When BaSrZr2O6 (I-42m) is calculated with AM05 (remark: doubtful), the reciprocal of the direction-averaged inverse hole effective mass is 2.712 m0.
When Be5Hf (P6/mmm) is calculated with optPBE-vdW, the formation enthalpy is -0.22 eV per atom.